When Cs2MnSe2O6 (space group R-3m, rhombohedral) is calculated with r²SCAN, the largest local magnetic moment (spin contribution) is 4.580 μB.
When CdPbTe2 (space group P3m1) is calculated with PBE, the ρ is 5.727 g/cm^3, the mean nearest-neighbour distance is 2.977 Å, the lattice parameter a is 4.721 Å, the c is 34.54 Å and the average of the 4 shortest interatomic distances from the Pb site is 3.162 Å.
When Zr3HfO8 (space group P-4m2) (+2.25% biaxial strain in the (001) plane, other dimensions held) is calculated with GW (G0W0 from PBE), the theoretical minimum direct band gap is 5.358 eV.
When ordered W0.5Mo0.5O2 (space group P-6m2, hexagonal) is calculated with mBJ, the me* is 0.67 m0.